Simulation summary

LAK on r²SCAN geometries gives an O atom (bonded to 3 In and 1 Zn; 3.75 Å from the defect) at an O vacancy with one H 6.0 Å away (charge -1; as H on metal; the missing O was bonded to 1 In and 2 Ga; the metals nearest to the vacant site are In at 2.0 Å, Zn at 2.3 Å, Ga at 2.5 Å, Ga at 3.0 Å and In at 3.1 Å) in a-InGaZnO (In:Ga:Zn = 2:3:1) (remark: such values missed their lab check; a learned potential made the glass; it may ionize in a larger cell; metals trap two of the electrons, and in HSE06 such forms are almost never as stable as charge +1) a ¹⁷O C_Q of -2.45 MHz. harmonic transition-state theory on RPBE//rev-vdW-DF2 predicts that splitting of Al(CH₃)₃Cl* into co-products Al(CH₃)₂Cl* and CH₃* on the (110) face of tungsten has a log10 of the site-normalized backward rate constant in s⁻¹ at unit coverages, 300 °C of 8.5. one-shot HSE06 on r²SCAN+rVV10 orbitals and geometries predicts that a polar o-phase (Pca21) ZrO₂ (001) film with 6 layers of metal ions and vacuum on both sides (polar c axis, 1×2 supercell, 2 OH⁻ adsorbed on the positive surface and as many H⁺ on the negative, 2 In substituting for Zr and 1 O vacancy, all per 53 Å² cell, dopants in the central layers) (remark: not checked against measurements; includes a rearrangement of a face) has a ΔE_sol per In, C-type In₂O₃ → m-ZrO₂ of 0.162 eV per In. rev-vdW-DF2 gives CHCCHC on Al/Cu-terminated θ-CuAl₂(101) a Bader charge on the adsorbate (net) of -3.70 e, a work function shift on adsorption at 1 adsorbate per 1.41 nm² of -0.22 eV and a highest harmonic wavenumber of the adsorbate of 2970 cm⁻¹. HSE06 on r²SCAN geometries predicts that a Zn atom (bonded to 4 O; 3.82 Å from the defect) at an O vacancy (charge 0; the missing O was bonded to 2 In and 2 Zn; nearest metals In at 1.5 Å, In at 2.0 Å, Zn at 2.5 Å, Zn at 2.9 Å and Zn at 3.0 Å) in amorphous In-Zn oxide (In:Zn = 1:3) (remark: such values missed their lab check; a learned potential made the glass; includes a lasting rearrangement of the glass) has a ⁶⁷Zn quadrupole coupling C_Q (eQV_zz/h) of 15.3 MHz. r²SCAN gives the Mn_Co + H_i defect complex in cubic Co (cobalt) (Fm3̄m) (108-site supercell, pair separation 3.95 Å, 1 common host neighbor, H coordinated by 6 Co) a μ(Mn) of 3.43 μB and a μ(H) of 0.02 μB. transition-state theory on RPBE with PBEsol's prefactor gives a single Re adatom on Pd(111) (remark: the same calculation in r2SCAN+rVV10 missed its lab check on barriers; functionals disagree on its spin; the slab's magnetism may be an artefact; only a scale, as the barrier is under 3 kT) a k_hop per path along the easiest direction (T = 25 °C) of 3.3e+11 s⁻¹, a k_hop per path along the easiest direction (T = 100 °C) of 5.3e+11 s⁻¹, a k_hop per path along the easiest direction (T = 250 °C) of 9.1e+11 s⁻¹ and a k_hop per path along the easiest direction (T = 400 °C) of 1.2e+12 s⁻¹. harmonic transition-state theory on r²SCAN+rVV10//rev-vdW-DF2 gives the reaction AlH3(N(CH3)3)* → AlH3* + N(CH3)3* on Al-terminated γ-TiAl(110) precovered with 17.5 Al per nm² (surface cell area 1.37 nm²) (remark: the same calculation in rev-vdW-DF2 missed its lab check on clean surfaces' barriers; the slab's lower magnetic state isn't used; may be too fast, as any rise to the separated fragments isn't counted) a log10(kf/s⁻¹) at 200 °C of 2.9, a log10(kf/s⁻¹) at 300 °C of 4.8, a log10(kf/s⁻¹) at 400 °C of 6.1 and a log₁₀ of the surface reaction probability per collision from the gas phase at 300 °C of -0.1. HSE06 ΔSCF on r²SCAN+rVV10 geometries gives an N atom (in a molecule with no bond to the surface; bonded to 2 H and C; accepting an H bond from O, donating 2 H bonds to O) of intact adsorbed (3-aminopropyl)triethoxysilane on α-cristobalite SiO₂(101) surface with 2.4 OSi(CH3)3 and 2.4 OH groups per nm² (adsorption density 0.61 nm⁻²) (remark: not checked against measurements; one of several forms of this termination) a core-level N 1s binding-energy shift (relative to N bonded to 2 H and C in gaseous APTES) of -0.61 eV. transition-state theory on r²SCAN+rVV10 predicts that the reaction ZnEt* → Zn* + Et* (further dissociation; following ZnEt2 → ZnEt* + Et*; the grafted Zn is bonded to one O of the surface) on uncovered (101̄0) face of ZnO in the wurtzite structure (1.34 nm² surface cell) (remark: not checked against measurements; a lower path may exist) has a common logarithm of the reaction rate constant over the barrier (s⁻¹) at T = 100 °C of -17.1, a common logarithm of the reaction rate constant over the barrier (s⁻¹) at T = 200 °C of -10.8, a common logarithm of the reaction rate constant over the barrier (s⁻¹) at T = 300 °C of -6.7 and a common logarithm of the reaction rate constant over the barrier (s⁻¹) at T = 400 °C of -3.8. r²SCAN+rVV10 gives a polar o-phase (Pca21) HfO₂ (011) film with 8 layers of metal ions and vacuum on both sides (polarization along c, 1 NH₂⁻ adsorbed on the positive surface and 1 H⁺ on the negative surface per 37 Å² cell) (remark: not checked against measurements; the bare film is only metastable) a ΔE_rxn per pair of charges added to the faces (clean-slab reference, NH₃ consumed, exothermic if negative) of -2.531 eV. LAK on r²SCAN geometries predicts that a Zn atom (with a share of the trapped electrons; neighbours O at 1.94, 2.07 and 2.16 Å; nearest metal Zn at 2.45 Å; 4.13 Å from the defect) at interstitial H (charge -1; as a hydroxyl; nearest metals Zn at 2.5 Å, Zn at 2.6 Å, Zn at 2.7 Å, Zn at 2.8 Å and Zn at 2.9 Å) in gallium zinc oxide (amorphous, 1 Ga per 5 Zn) (remark: such values missed their lab check; a learned potential made the glass; metals trap two of the electrons, and in HSE06 such forms are almost never as stable as charge +1; includes a lasting rearrangement of the glass; the sign means little, as η is near 1) has a ⁶⁷Zn quadrupole coupling C_Q (eQV_zz/h) of -22.7 MHz and a quadrupolar asymmetry parameter ηQ of 0.90. RPBE ΔSCF on r²SCAN+rVV10 geometries predicts that a surface Ru atom (bonded to 6 Al and 4 Ru, and to Pt of the adsorbate; level with the adsorbate-free surface's top heavy atom) beside intact adsorbed Pt(MeCp)Me3 on clean (110) surface of RuAl (adsorption density 1.00 nm⁻²) (remark: its lab check passed, but had no case like this; partly dissociated, with a bond stretched by over 18%; at best metastable, as a reacted form is lower) has a Ru 3d5/2 core-level shift with respect to the substrate line of 0.08 eV. r²SCAN+rVV10 on r²SCAN geometries predicts that an Sn atom dissolved interstitially in amorphous Si₂N₂O (in the 0 charge state, mean over the most stable site of each cell) (remark: not checked against measurements; a learned potential made the glass; the guest binds to a flaw of the glass in some cells) has a solution energy relative to bulk Sn of 1.24 eV and a solution energy relative to an isolated Sn atom of -2.15 eV. HSE predicts that the silicon-beryllium pair (Si_C–Be_C) in cubic C (carbon) (Fd3̄m) (charge -1, spin 1/2, about C3v symmetry, nucleus: C with 4 C at 1.52 to 1.55 Å, 2.66 Å from the atom with the most spin, mean of 3 alike) has a carbon-13 contact hyperfine coupling of 9.84 MHz, a dipolar ¹³C hyperfine coupling constant T (A∥ = a_iso + 2T) of 1.76 MHz, a Voronoi atomic spin population ρ of 0.013 electrons, a s-orbital spin population in the atom's PAW sphere of 0.002 electrons and an integrated p spin density inside the atomic PAW sphere of 0.008 electrons. r²SCAN gives an O atom (bonded to 1 In, 1 Ga and 1 Zn at 1.82 to 2.06 Å) (the 2nd highest in coupling of 3 such) in amorphous In-Ga-Zn oxide (In:Ga:Zn = 1:3:6) (defect-free, quenched sample 7) (remark: such values missed their lab check; a learned potential made the glass) a ¹⁷O C_Q of 5.41 MHz and a quadrupolar asymmetry parameter ηQ of 0.21.